Calculations on the aqueous cleavage of the Si-Br bond of Si(SiH3)3-Br (a cluster model of silicon after a halogen's etch) by HF (3 further explicit waters, etchant at 1 mol/L, associative path) with ωB97M-V/SMD//B3LYP-D4 (remark: this method missed its lab check) yield an Eel(TS1) − Eel(separated reactants) for Si–F bond formation with 2 H transfers of -17.8 kJ/mol.

With ωB97M-V/SMD//B3LYP-D4, we obtain for the aqueous cleavage of the Si-O bond of Si(OH)3-OH by H2PO4⁻ (3 further explicit waters, etchant at 1 mol/L, associative path) (remark: this method missed its lab check) an electronic energy of the first saddle point (Si–O bond formation) measured from the separated reactants of -23.8 kJ/mol, an electronic energy ΔE of the first intermediate (an adduct) with the separated reactants as zero of -32.2 kJ/mol, a ΔE(TS2, 2 H transfers) relative to separated reactants of -4.2 kJ/mol, an electronic energy of the adduct intermediate IM2 with respect to the separated reactants of -22.2 kJ/mol and a ΔE_elec of the adduct intermediate Int3 vs. separated reactants of -20.8 kJ/mol.